Calculated properties

CoPtSi2 [Pmn21] by PBEsol -> density of states within about 0.4 eV of the Fermi level 0.254 states/eV per atom
tin (Sn) [Imma], (100) face, 11.5 Å thick film by PBE -> mean distance to the nearest neighbour 3.026 Å, distance between the film's outermost nuclei 8.413 Å, shortest distance between two atoms 3.026 Å
Si₂CGe(100) surface [Pmn2₁], 10.1 Å thick film by revPBE -> ionization potential 4.68 eV
Hg6Si2O7 [C2/m] by PBE+D3(BJ) -> energy of formation -1.29 eV per atom